Within HSEsol, the neutral Al vacancy (site 4 of 4) in kyanite (Al₂SiO₅) in #2 (32-atom cell) is found to have a computed maximum gap around the Fermi energy of 5.226 eV, a computed gap between the highest occupied and lowest unoccupied levels of 1.069 eV, a total magnetic moment per cell of 3 Bohr magnetons and a highest spin magnetic moment among all atomic sites of 0.657 Bohr magnetons. Measurements on undoped Al2SiO5 (kyanite, P-1) find a band gap of 9.4 eV (300 K, normal-incidence specular reflectance).